First-principles data

electron-impact ion-pair formation from gas-phase GeH$_2$(OH) giving GeH(OH)⁺ and H⁻
functional: PBE0-D3(BJ)//ωB97X-D3(BJ)
remark: not checked against measurements
thermochemical threshold energy at 0 K: 10.17 eV